Computed values

compound	system	theory	remark	result
underdense amorphous InGaZnO₄ of density 5.24 g/cm³	O atom (neighbours Ga at 1.86 Å (which has 4 O), In at 2.20 Å (5 O), In at 2.32 Å (5 O), In at 2.43 Å (5 O); 2.75 Å from the defect) at an O vacancy holding one H (charge +1; as H on metal; the missing O was bonded to 1 In, 1 Ga and 1 Zn; nearest metals Zn at 1.8 Å, In at 2.0 Å, Ga at 2.8 Å, Zn at 3.0 Å and Zn at 3.3 Å)	r²SCAN ΔSCF	not checked against measurements; a learned potential made the glass; the structure isn't a minimum in HSE06; without the cell's charged background, about 0.2 eV higher per unit of positive charge	core-level O 1s binding-energy shift (relative to its element's mean in the defect-free film) 0.12 eV
α-quartz silica	Zr_Si-V_Si pair, charge 0, atom: O with 2 O at 1.44 to 1.48 Å and 1 Zr at 2.47 Å, part of the defect	PBEsol ΔSCF on r²SCAN geometries	such values missed their lab check; less sure, as charge may have moved towards the hole	core-level O 1s binding-energy shift (relative to the perfect crystal) 3.66 eV